Task: estimate the rev-vdW-DF2 result for Si in place of one Mo atom 4.6 Å below the Si-terminated hexagonal MoSi2(10-11) surface (remark: this method missed its lab check on pure metals).
Answer: formation energy of substitutional Si on the Mo site (referenced to the elemental solids) 4.12 eV